Compound; Symmetry; System; Theory; Remark; Relaxed ΔW_sep per Ag atom (bulk-to-surface E_seg, negative if embrittling) [eV]; Relaxed (W_sep − W_sep,pure)/W_sep,pure [%]
Rh; Fm-3m; (111) cleavage with Ag replacing Rh atoms at the fracture plane, Ag areal density 4.0 nm⁻², i.e. 1 per 4 in-plane primitive cells, uncharged cell, interlayer spacing 2.19 Å at the cut; PBEsol on rescaled r2SCAN geometries; "the same calculation in r2SCAN missed its lab check; may be of another magnetic state"; -1.03; -13.5
Ir; Fm-3m; (111) cleavage with Ag replacing Ir atoms at the fracture plane, Ag areal density 3.91 nm⁻², i.e. 1 per 4 in-plane primitive cells, uncharged cell, interlayer spacing 2.22 Å at the cut; DFT (r2SCAN); this method missed its lab check; -1.20; -14.9